Calculated properties

formula, symmetry, method, remark, formation enthalpy [eV/atom]
platinum boride PtB, Pnma, r2SCAN, doubtful: it includes the strain energy of another functional's geometry, -0.05